At the rev-vdW-DF2 level, the dissociation of adsorbed CH3CHOH into adsorbed CH2CHOH and H on Ru(0001) (remark: not checked against measurements) shows an energy of reaction with all species adsorbed separately of -0.43 eV.